First-principles data

Q: What does HSE06 on r2SCAN+rVV10 geometries give for AlN:Ca (layered hexagonal, planarity enforced, Ca = 6.25% of cations, compensating V_N = 2.08% of N sites) (0 GPa, Al₄₅Ca₃N₄₇ quasirandom supercell, single configuration) (remark: not checked against measurements)?
A: The energy above the wurtzite phase is 179.7 meV per formula unit.

Q: What does r2SCAN+rVV10 give for layered hexagonal (held flat) Al0.67Sc0.33N with Mg on 4.17% of the cation sites and Si on 4.17% of the cation sites (stress-free, one quasi-random Al28Sc16Si2Mg2N48 cell) (remark: not checked against measurements)?
A: The energy above the wurtzite phase is 73.9 meV per formula unit.

Task: estimate the DFT (LDA) result for Sr-Ti co-doped h-BN-like AlN (25% Sr, 25% Ti of cation sites), constrained to be planar (0 GPa, Al₂₄Sr₁₂Ti₁₂N₄₈ quasirandom supercell, single configuration) (remark: not checked against measurements).
Answer: energy above the wurtzite phase 215.7 meV per formula unit

Task: estimate the r2SCAN+rVV10 result for vacancy-compensated Ce-doped Zn₀.₆₇Mg₀.₃₃O in the layered hexagonal phase, kept flat, with 2.08% Ce and 2.08% vacancies per cation site (0 GPa, Zn₃₀Mg₁₆CeO₄₈ quasirandom supercell, single configuration) (remark: not checked against measurements).
Answer: energy above the wurtzite phase 47.4 meV per formula unit

Task: estimate the HSE06 on r2SCAN+rVV10 geometries result for cubic rocksalt (B1) AlN with zinc and germanium substituting 25% and 25% of the cations, respectively (0 GPa, Al₂₄Zn₁₂Ge₁₂N₄₈ quasirandom supercell, single configuration) (remark: the same calculation in r2SCAN+rVV10 missed its lab check).
Answer: energy above the wurtzite phase 576.9 meV per formula unit

Task: estimate the HSE06 on r2SCAN+rVV10 geometries result for zinc blende Zn0.67Mg0.33O with Sc on 4.17% of the cation sites and compensating vacancies on 2.08% of the cation sites (stress-free, one quasi-random Zn29Mg16Sc2O48 cell) (remark: not checked against measurements).
Answer: energy above the wurtzite phase 46.3 meV per formula unit

Task: estimate the DFT (LDA) result for Be-Ge co-doped h-BN-like GaN (25% Be, 25% Ge of cation sites), constrained to be planar (0 GPa, Ga₂₄Be₁₂Ge₁₂N₄₈ quasirandom supercell, single configuration) (remark: not checked against measurements).
Answer: energy above the wurtzite phase 454.8 meV per formula unit

Task: estimate the DFT-PBEsol result for ZB ZnO containing 4.17% cobalt (cation basis) (0 GPa, Zn₄₆Co₂O₄₈ quasirandom supercell, single configuration) (remark: not checked against measurements; a structure has almost no gap, so the k-mesh may be too coarse).
Answer: energy above the wurtzite phase 11.8 meV per formula unit

Q: What does DFT (LDA) give for cubic rocksalt (B1) AlN with magnesium and tungsten substituting 25% and 8.33% of the cations, respectively (0 GPa, Al₃₂Mg₁₂W₄N₄₈ quasirandom supercell, single configuration) (remark: the same calculation in r2SCAN+rVV10 missed its lab check)?
A: The energy above the wurtzite phase is -29.5 meV per formula unit.

Q: What does r2SCAN+rVV10 give for Be-Sn co-doped h-BN-like GaN (12.5% Be, 12.5% Sn of cation sites), constrained to be planar (0 GPa, Ga₃₆Be₆Sn₆N₄₈ quasirandom supercell, single configuration) (remark: not checked against measurements)?
A: The energy above the wurtzite phase is 412.3 meV per formula unit.

Task: estimate the DFT-r2SCAN result for zinc blende AlN with Ga on 16.7% of the cation sites and Lu on 16.7% of the cation sites (stress-free, one quasi-random Al32Ga8Lu8N48 cell) (remark: not checked against measurements).
Answer: energy above the wurtzite phase 52.5 meV per formula unit

Q: What does DFT-r2SCAN give for BeO with 50% cation-site Zn doping in the layered-hexagonal (h-BN-type) phase, layers held planar (0 GPa, Be₂₄Zn₂₄O₄₈ quasirandom supercell, single configuration) (remark: not checked against measurements)?
A: The energy above the wurtzite phase is 236.2 meV per formula unit.